{"compound": "Al9Si2O19B", "space_group": "Cm, no. 8", "system": "(010) slab", "method": "r²SCAN", "specific surface energy [J m-2]": 2.0}
{"compound": "Ca2BiF", "space_group": "P21/c", "system": "(100) surface", "method": "r²SCAN", "specific surface energy [J m-2]": 0.5}